Calculated properties

Task: estimate the the study of a defect (r²SCAN, against HSE06's band edges, with one trapped carrier's self-interaction removed) result for Cu replacing Sc (Cu_Sc) in orthorhombic Sc2Se3 (Fddd, orthorhombic).
Answer: defect formation energy (DFE) with EF at the center of the band gap, under defect-favoring growth conditions 0.74 eV and defect formation energy at mid-gap on the lowest-energy site under the most favorable growth conditions 0.74 eV

Task: estimate the the study of a defect (r²SCAN, against HSE06's band edges, with one trapped carrier's self-interaction removed) result for Ca replacing Zr (Ca_Zr) in monoclinic ZrO2 (P21/c, monoclinic).
Answer: defect formation energy (DFE) with EF at the center of the band gap, under defect-favoring growth conditions 0.45 eV

Q: What does the study of a defect (r²SCAN+rVV10, against HSE06's band edges) give for an interstitial C atom (C_i) in 3R-MoSe2?
A: The defect formation energy (DFE) with EF at the center of the band gap, under defect-favoring growth conditions is 3.85 eV and the midgap interstitial formation energy E_form relative to the elemental phase is 3.85 eV.

Q: What does the study of a defect (r²SCAN, against HSE06's band edges, with one trapped carrier's self-interaction removed) give for Sn on V's site in scheelite-type ScVO4 (I41/a)?
A: The defect formation energy (DFE) with EF at the center of the band gap, under defect-favoring growth conditions is 1.41 eV.

Task: estimate the the study of a defect (r²SCAN, against HSE06's band edges) result for Cr replacing Si (Cr_Si) in monoclinic Be2Si2As3P (C2, monoclinic).
Answer: defect formation energy (DFE) with EF at the center of the band gap, under defect-favoring growth conditions 1.47 eV

Q: What does the study of a defect (r²SCAN, against HSE06's band edges) give for Zr replacing Sn (Zr_Sn) in tetragonal Sn2ZnBeAs4 (I-4, tetragonal)?
A: The defect formation energy (DFE) with EF at the center of the band gap, under defect-favoring growth conditions is 1.40 eV and the defect formation energy at mid-gap on the lowest-energy site under the most favorable growth conditions is 1.40 eV.

Task: estimate the the study of a defect (r²SCAN, against HSE06's band edges) result for an interstitial S atom (S_i) in monoclinic La2O4 (C2/m, monoclinic).
Answer: defect formation energy (DFE) with EF at the center of the band gap, under defect-favoring growth conditions 9.17 eV and midgap interstitial formation energy E_form relative to the elemental phase 2.25 eV

Task: estimate the the study of a defect (r²SCAN, against HSE06's band edges) result for an interstitial Mg atom (Mg_i) in orthorhombic ordered In0.5Al0.5N (Pna21, orthorhombic).
Answer: defect formation energy (DFE) with EF at the center of the band gap, under defect-favoring growth conditions 2.15 eV and midgap interstitial formation energy E_form relative to the elemental phase 0.74 eV

Task: estimate the the study of a defect (r²SCAN, against HSE06's band edges, with one trapped carrier's self-interaction removed) result for Al on Ni's site in Mg6NiO8 (Fm-3m).
Answer: defect formation energy (DFE) with EF at the center of the band gap, under defect-favoring growth conditions 1.42 eV and defect formation energy at mid-gap on the lowest-energy site under the most favorable growth conditions 1.42 eV

Q: What does the study of a defect (r²SCAN+rVV10, against HSE06's band edges) give for interstitial Na in Mg3Te2Se (Cc)?
A: The defect formation energy (DFE) with EF at the center of the band gap, under defect-favoring growth conditions is 0.27 eV and the midgap interstitial formation energy E_form relative to the elemental phase is -0.41 eV.

Task: estimate the the study of a defect (r²SCAN, against HSE06's band edges) result for Ga replacing Ge (Ga_Ge) in orthorhombic ordered GeSe0.75S0.25 (Pmn21, orthorhombic).
Answer: defect formation energy (DFE) with EF at the center of the band gap, under defect-favoring growth conditions 0.73 eV

Q: What does the study of a defect (r²SCAN, against HSE06's band edges) give for Sn replacing vanadium (Sn_V) in cubic V2TiO7 (Pa-3, cubic)?
A: The defect formation energy (DFE) with EF at the center of the band gap, under defect-favoring growth conditions is 2.56 eV.